tetragonal Cr5MnSi2 (P-4m2, No. 115), neutral V_Si center, 32-atom supercell, elemental reference states; PET-OMat-S (machine-learned potential); defect formation energy: 4.1 eV
tetragonal HfGeO4 (P4/nbm, No. 125), neutral V_O center, 48-atom supercell, elemental reference states; optB88-vdW (remark: doubtful: it includes the strain energy of another functional's geometry); defect formation energy: 4.1 eV
TiPt3Se8 (P-3m1), neutral Ti-on-Pt antisite (site 2 of 2), 36-atom cell, from the pure elements; r2SCAN meta-GGA (remark: doubtful: it includes the strain energy of another functional's geometry); defect formation energy: -1.8 eV
monoclinic Sn3GeSi10 (Cm, No. 8), neutral Ge_Si center (site 2 of 10), 42-atom supercell, elemental reference states; r2SCAN meta-GGA; defect formation energy: -0.1 eV
Sn3Ge7 (Imm2), neutral Sn vacancy (site 3 of 3), 30-atom cell, Sn-rich; rev-vdW-DF2 (remark: doubtful: it includes the strain energy of another functional's geometry); defect formation energy: 1.7 eV
tetragonal ZrTi2AgN (P4/mmm, No. 123), neutral Ti_Ag center, 30-atom supercell, elemental reference states; r2SCAN meta-GGA; defect formation energy: 0.1 eV
tetragonal ScSbTe (I4/mmm, No. 139), neutral V_Sb center, 30-atom supercell, elemental reference states; DFT (PBEsol) (remark: doubtful); defect formation energy: -0.7 eV
hexagonal Pd6Sn2Te (P-62m, No. 189), neutral V_Pd center (12-fold site), 27-atom supercell, elemental reference states; PET-OMat-S (machine-learned potential); defect formation energy: 0.7 eV
trigonal WVS3Se (P3m1, No. 156), neutral Vac_V center (next to 3 S and 3 Se), 36-atom supercell, elemental reference states; vdW-DF (remark: doubtful: it includes the strain energy of another functional's geometry); defect formation energy: 3.7 eV
Al5As2Sb3 (Cm), neutral Al vacancy (site 5 of 5), 70-atom cell, from the pure elements; MS1 (remark: doubtful: it includes the strain energy of another functional's geometry); defect formation energy: 3.4 eV
trigonal CoAu2CuSn4 (P3m1, No. 156), neutral V_Au center (next to 1 Au, 1 Cu and 6 Sn), 32-atom supercell, elemental reference states; HSE06 hybrid DFT (remark: doubtful: it includes the strain energy of another functional's geometry); defect formation energy: 0.8 eV
trigonal Zr3PtNi2Zn3 (P31m, No. 157), neutral Ni_Zr center, 27-atom supercell, elemental reference states; r2SCAN meta-GGA; defect formation energy: 2.4 eV
cubic Ti6PdSn (Pm-3, No. 200), neutral V_Ti center, 32-atom supercell, elemental reference states; PET-MAD-S 1.6 (machine-learned potential); defect formation energy: 2.1 eV
tetragonal WPt9Cu2 (P4/mmm, No. 123), neutral Cu_Pt center (site 3 of 4), 48-atom supercell, elemental reference states; r2SCAN meta-GGA; defect formation energy: 0.0 eV
tetragonal ordered CaSe0.8Te0.2 (I4/m, No. 87), neutral H_i center, 30-atom supercell, elemental reference states; HSE06 hybrid DFT (remark: doubtful: it includes the strain energy of another functional's geometry); defect formation energy: 2.1 eV
tetragonal La2Pt4NiGa3 (P-4m2, No. 115), neutral V_Ga center (5-fold site), 30-atom supercell, elemental reference states; MACE-MPA-0 (machine-learned potential); defect formation energy: 1.6 eV
tetragonal RhPd12Ag3 (P4/mmm, No. 123), neutral V_Ag center (site 2 of 2), 32-atom supercell, elemental reference states; DFT (PBEsol); defect formation energy: 1.6 eV
InB4PSb4 (I-4), neutral In interstitial, 30-atom cell, from the pure elements; DFT-LDA (remark: doubtful: it includes the strain energy of another functional's geometry); defect formation energy: 3.8 eV
orthorhombic Au12CuIn3 (Amm2, No. 38), neutral In_Au center (site 3 of 7), 32-atom supercell, elemental reference states; r2SCAN+SOC (remark: doubtful: it includes the strain energy of another functional's geometry); defect formation energy: -0.3 eV
MgZnSe2 (Cm), neutral Mg-on-Zn antisite (site 2 of 3), 24-atom cell, from the pure elements; HSE06 hybrid DFT (remark: doubtful: it includes the strain energy of another functional's geometry); defect formation energy: -1.1 eV
Ir3Cu (P4/mmm), neutral Cu vacancy, 32-atom cell, Cu-rich; r2SCAN meta-GGA; defect formation energy: 1.7 eV
orthorhombic Ta2NbWRu2 (Cmmm, No. 65), neutral Nb_Ru center, 24-atom supercell, elemental reference states; r2SCAN+SOC; defect formation energy: 0.1 eV
rhombohedral NbMo6 (R-3, No. 148), neutral O_i center, supercell of 35 atoms, under niobium-rich conditions; HSE06 hybrid DFT (remark: doubtful: it includes the strain energy of another functional's geometry); defect formation energy: 0.0 eV
orthorhombic Sn3Ge3Si (Imm2, No. 44), neutral Si_i center, 28-atom supercell, elemental reference states; r2SCAN meta-GGA; defect formation energy: 2.5 eV
Ge11Si (R3), neutral Si interstitial, 48-atom cell, Si-rich; GAM (remark: doubtful: it includes the strain energy of another functional's geometry); defect formation energy: 3.7 eV
hexagonal Sr3IrN3 (P6_3/m, No. 176), neutral Ir_i center, 28-atom supercell, elemental reference states; HSE06 hybrid DFT (remark: doubtful: it includes the strain energy of another functional's geometry); defect formation energy: 1.8 eV
tetragonal SrSc2In3 (P4/mmm, No. 123), neutral Sc_Sr center, 24-atom supercell, elemental reference states; r2SCAN meta-GGA; defect formation energy: 0.5 eV
Hf2Ir5Pt (Pbam), neutral Ir vacancy (site 3 of 3), 32-atom cell, from the pure elements; r2SCAN meta-GGA; defect formation energy: 3.0 eV
orthorhombic In3GaAl3As7 (Imm2, No. 44), neutral V_As center (site 5 of 7), 28-atom supercell, elemental reference states; DFT (PBEsol); defect formation energy: 2.7 eV
cubic Zr7In (Fm-3m, No. 225), neutral Zr_i center, supercell of 32 atoms, under indium-rich conditions; OFR2 (remark: doubtful: it includes the strain energy of another functional's geometry); defect formation energy: 2.9 eV
cubic ScCoGa3 (Pm-3m, No. 221), neutral Sc_Ga center (14-fold site), 30-atom supercell, elemental reference states; HSE06 hybrid DFT (remark: doubtful: it includes the strain energy of another functional's geometry); defect formation energy: -0.1 eV
orthorhombic MnFe6CoB4 (Cmm2, No. 35), neutral Co_Fe center (next to 4 B, 1 Co, 7 Fe and 3 Mn), 36-atom supercell, elemental reference states; r2SCAN meta-GGA; defect formation energy: 0.0 eV